Within r²SCAN+rVV10, wurtzite-structure BeO with 16.7% of its cation sites occupied by Zn (stress-free, one quasi-random Be40Zn8O48 cell, single domain) (remark: not checked against measurements) is found to have an elastic tensor component C11 of 385 GPa, an elastic tensor component C12 of 135 GPa, an elastic tensor component C13 of 107 GPa, an elastic tensor component C33 of 415 GPa and an elastic tensor component C44 of 114 GPa.
the 180° DW on (11-20) in wurtzite-type Al0.917In0.083N (the armchair inversion boundary, one random arrangement of 240 sites) was studied in r²SCAN on r²SCAN+rVV10 geometries (remark: not checked against measurements), where its DW energy equals 275 mJ/m² and its average domain wall migration barrier per unit area for a one-step advance of a flat wall equals 314 mJ/m².
Within HSE06 on r²SCAN geometries, a Ga atom (bonded to 4 O; to 5 O without the defect; 3.98 Å from the defect) at an O vacancy holding two H (charge 0; as two H on metals; the missing O was bonded to 3 In and 1 Zn; nearest metals In at 1.8 Å, Zn at 2.0 Å, In at 2.2 Å, In at 2.6 Å and Ga at 3.5 Å) in InGaZnO4 (amorphous) (remark: such values missed their lab check; a learned potential made the glass; includes a lasting rearrangement of the glass; the sign means little, as η is near 1) is found to have a C_Q(⁷¹Ga) of -20.3 MHz.
Ti on the Zr site in ordered Hf0.5Zr0.5O2 in P21 (an ordered alloy) was studied in DFT (r2SCAN), where its Ti–O nearest-neighbour bond length for charge -2 equals 2.12 Å and its displacement of Ti from the lattice site in charge state -2 equals 0.07 Å.